DFT results

| compound | symmetry | system | measured | method | remark | calculated band gap [eV] |
|---|---|---|---|---|---|---|
| LaNdH6 | R-3m | +1.5% (0001) biaxial strain | - | LDA | - | 0.0 |
| WMo3S6Se2 | P3m1 | +2% (0001) biaxial strain | - | PBE+D3(BJ) | doubtful: the gap is so narrow that the bands may be crossed or inverted | 0.1 |
| ordered Sn0.75Si0.25O2 | Immm | +2.25% (001) biaxial strain | - | rSCAN | - | 1.6 |
| zinc-blende gallium nitride | - | external pressure of 1.5 GPa | GaN (zincblende, F-43m) at ambient pressure: band gap 3.23 eV (direct, modulated photoreflectance) | GW (G₀W₀@LDA) | - | 2.8 |
| MgGe2HfO5 | P3m1 | - | - | r²SCAN+rVV10 | - | 1.3 |
| cadmium telluride | - | +2.4% biaxial strain in (001), no Poisson relaxation | unstrained CdTe (F-43m): band gap 1.49 eV (300 K) | B3LYP | - | 1.3 |
| CoNi2Cu2 | R3m | +1.5% biaxial strain in (0001), no Poisson relaxation | - | PBEsol | - | 0.0 |
| NbSnS2Se2 | - | sheet, at the lattice parameters of VSnS2Se2 | - | LDA | - | 0.0 |
| GeSi13 | Cm | -3% biaxial strain in the (001) plane | - | HSE06@PBE | - | 0.7 |
| rock-salt calcium sulfide | - | - | band gap 4.43 eV (NaCl type, single crystal, 2 K, indirect, X conduction band to Gamma valence band) | HSE06 | - | 3.5 |
| NbW3Se8 | Imm2 | uniaxial [001] strain of -4.5% | - | PBE+D3(BJ) | - | 0.0 |
| CdZnS2 | P3m1 | +1% biaxial strain in the (0001) plane, other dimensions held | - | WC | - | 1.2 |
| ordered ZnS0.5Se0.5 | P3m1 | - | - | vdW-DF-C09 | - | 1.5 |
| hydrogen chloride | I4mm | external pressure of 4 GPa | - | HSE06@PBE | - | 5.8 |
| TiNbC2 | R-3m | - | - | WC | - | 0.0 |
| InGaAlN3 | P3m1 | +0.75% biaxial strain in the (0001) plane | - | GLLB-SC | - | 1.7 |